| compound | system | method | remark | result |
|---|---|---|---|---|
| Si(100)-(2×1) surface with every surface dimer terminated by one Cl per atom | etch step (*Si)SiCl3 + HCl(g) → *SiH + SiCl4(g) (HCl breaking the last Si-Si back bond; once the site has reacted with 2 Cl2), 1.18 nm² cell | rev-vdW-DF2//r²SCAN+rVV10 | not checked against measurements; includes the strain of a crowded layer | ΔE_ads before reaction (negative if bound) -0.19 eV; reaction energy ΔE = E(separated products) − E(separated reactants) -2.74 eV |
| m-ZrO2(001) surface hydroxylated with 7.5 bridge-bonded OH per nm² | reaction O-H* + Hf(NMe2)4 → O-Hf(NMe2)3* + HNMe2 (first ligand exchange), 1.07 nm² cell | RPBE//r²SCAN+rVV10 | not checked against measurements; crowded by its periodic images | adsorption energy of the reactant before it reacts (negative values mean binding) 1.71 eV |
| Si0.5Ge0.5(100) surface with OH on the Si atom and H on the Ge atom of every dimer, on alternating sides of the dimer row | etch step (*Ge)(*GeH)(*Si)Si(OH) + H2O(g) → (*Ge)(*Si)Si(OH)2 + *GeH2 (H2O breaking the Si-Ge dimer bond), at the Si that starts bonded to O at 1.66, Si at 2.36, Ge at 2.40 and Ge at 2.46 Å, whose 2.46 Å bond breaks, 1.22 nm² cell | RPBE//r²SCAN+rVV10 | not checked against measurements; one random arrangement of the alloy | ΔE_ads prior to reaction (< 0 when bound) -0.25 eV; E(product) − E(separated reactants) -0.33 eV; ΔEr for the best of the sites examined (separated reactants to product) -0.39 eV |
| fluorine-terminated m-HfO2(-111) with a F surface density of 18.3 nm⁻² | ligand transfer F* + SiCl3(CH3) → Cl* + SiFCl2(CH3), which hands Cl to a top Hf atom (originally bonded to 5 F and 3 O), 1.31 nm² cell | RPBE//r²SCAN+rVV10 | not checked against measurements; the starting site has a lower form; the surface is metastable, as it has a lower form | ΔE_ads before reaction (negative if bound) 0.33 eV; energy of reaction from the isolated reactants to the adsorbed products, without desorption 1.26 eV; energy of reaction from isolated reactants to desorbed products, with the surface in its most stable structure found 0.11 eV |